{"compound": "Na2ZnNiO4", "space_group": "P2/c", "method": "r2SCAN+U", "decomposition energy per O2 released [eV per molecule]": 0.92, "weight fraction released as O2 in the first step [%]": 3.4}
{"compound": "Cs2Te2", "space_group": "Pbam", "method": "r2SCAN+rVV10", "ΔEf [eV atom⁻¹]": -1.1}
{"compound": "YSc2CdN (1 0 0)", "space_group": "P4/mmm", "method": "DFT (r2SCAN)", "surface energy γ [J/m^2]": 1.3}
{"compound": "MgAu2TiO4", "space_group": "C2/m", "method": "hybrid DFT (HSE06)", "calculated electronic band gap [eV]": 1.3}